Simulation summary

Ge at the Ga position complexed with F at an interstitial site in wurtzite gallium nitride (charge +1, spin 1/2, about C1 symmetry, nucleus: N with 3 Ga at 1.89 to 1.95 Å and 1 F at 2.15 Å, with the most spin) was studied in DD-PBE0 on HSE06 geometries (remark: this charge is never the stable one), where its isotropic ¹⁴N hyperfine coupling a equals 29.4 MHz, its axial ¹⁴N hyperfine coupling b (A∥ = a + 2b) equals 38.5 MHz, its quadrupole coupling eQVzz/h of ¹⁴N equals 3.95 MHz and its net spin on the atom (in its Voronoi cell) equals 0.791 electrons.
Ga on Al's site next to interstitial N in wurtzite AlN in P63mc (charge +1, spin 1, about Cs symmetry, nucleus: N with 3 Al at 1.87 to 1.91 Å and 1 Ga at 1.89 Å, 2.85 Å from the atom with the most spin, mean of 2 alike) was studied in HSE06, where its isotropic ¹⁴N hyperfine coupling a equals 2.93 MHz, its axial ¹⁴N hyperfine coupling b (A∥ = a + 2b) equals 0.94 MHz, its quadrupole coupling eQVzz/h of ¹⁴N equals 1.19 MHz, its field-gradient asymmetry η equals 0.15, its net spin on the atom (in its Voronoi cell) equals 0.031 electrons and its net s spin on the atom (in its PAW sphere) equals 0.002 electrons.
O at the N position complexed with a missing B atom in boron nitride in F-43m (charge -1, spin 1/2, about Cs symmetry, nucleus: N with 4 B at 1.56 to 1.59 Å, 2.44 Å from the atom with the most spin) was studied in DD-PBE0 on HSE06 geometries, where its isotropic ¹⁴N hyperfine coupling a equals 7.07 MHz, its axial ¹⁴N hyperfine coupling b (A∥ = a + 2b) equals 2.34 MHz, its quadrupole coupling eQVzz/h of ¹⁴N equals 0.08 MHz and its net spin on the atom (in its Voronoi cell) equals 0.036 electrons.